Computed values

ordered Li2Se0.25S0.75 [Pm-3m, no. 221] by PBE -> mean electron effective mass 0.40 m_e
rock-salt silicon carbide by PW91 (remark: doubtful: it includes the strain energy of another functional's geometry) -> formation energy 0.49 eV/atom; vs lab value: SiC (phase not stated): formation enthalpy = -65.3 kJ/mol (298 K)
WC-type molybdenum mononitride [P-6m2, no. 187], +2.4% biaxial strain in the (0001) plane by PET-MAD-S 1.6 (machine-learned potential) -> energy relative to the unstrained cell 17.23 meV/atom, mean in-plane stress, positive in tension 11.15 GPa
Ti8CN3 [P2/m, no. 10], +4.5% uniaxial strain along [010] by PBEsol -> calculated band gap 0.00 eV
perovskite potassium nickel trifluoride [Pm-3m, no. 221] by PBE -> net magnetic moment 0.00 μB/atom
Ni6InAs [P4/mmm, no. 123], -1.2% biaxial strain in the (100) plane by MACE-MPA-0 (machine-learned potential) -> energy relative to the unstrained cell 2.516 meV/atom, mean in-plane stress, positive in tension -2.803 GPa
Al2SeS [P3m1] by PET-MAD-S 1.6+D3(BJ) (machine-learned potential) -> lowest optical phonon at the zone centre (negative if imaginary) 22.20 cm⁻¹
PbSiGe2 [Pmm2, no. 25], +1.5% uniaxial strain along [100] by LAK -> volume 28.1 Å³/atom